DFT results

r2SCAN predicts that TiPd4Al5 [P4/mmm] has an optical absorption per unit volume of a small spherical particle in water between 400 and 700 nm of 26 μm²/μm³ and an optical absorption per unit volume of a small spherical particle in water between 700 and 1350 nm of 5.1 μm²/μm³.